Crystal, Symmetry, System, Method, E_form [eV]
Se, P3₁21, "neutral H at an interstitial site, 27-atom supercell, referenced to the pure elements", SevenNet-0+D3(BJ) (machine-learned potential), 0.35
CuPt-type AsGa₂Sb, -, "neutral As on the Sb site, 28-atom supercell, referenced to the pure elements", SevenNet-0 (machine-learned potential), -0.45